Simulation summary

Within r²SCAN with a full core hole, an O atom (of a hydroxyl; neighbours Zn at 2.09 Å (which has 4 O), Ga at 2.11 Å (5 O), In at 2.15 Å (5 O); H at 0.993 Å; 0.99 Å from the defect) at interstitial H (charge +1; as a hydroxyl; nearest metals Zn at 2.5 Å, In at 2.6 Å, Zn at 2.6 Å, Ga at 2.7 Å and Zn at 2.9 Å) in amorphous InGaZnO4 of low density (5.53 g/cm³) (remark: such values missed their lab check; a learned potential made the glass; the structure isn't a minimum in HSE06; includes a lasting rearrangement of the glass) is found to have an oxygen K-edge absorption threshold shift ΔE relative to the same atom in the absence of the defect of 1.68 eV and an O K-edge NEXAFS centroid shift referenced to the same atom without the defect of 1.09 eV.